Calculated properties

In_Hf near the a-HfO2/a-In3GaZn2O8 interface (2.1 Å into the amorphous HfO2 from interface 1, at a site bonded to 8 O) was studied in TASK (remark: one site in one model; one charge is only metastable; the same calculation in HSE06 missed its lab check), where its trap energy E_T − E_V for the 0/-1 transition, with respect to the a-In3GaZn2O8 valence band equals -0.29 eV.
an O vacancy plus added NH near the interface between amorphous Al2O3 and the amorphous In3GaZn2O8 beneath it (0.4 Å into the amorphous In3GaZn2O8 from interface 1) was studied in r2SCAN (remark: one site in one model; a metastable level in HSE06; the glass itself may hold the carrier; its depth differs with its charge; the same calculation in HSE06 missed its lab check), where its trap energy E_T − E_V for the +2/+1 transition, with respect to the a-In3GaZn2O8 valence band equals 0.89 eV.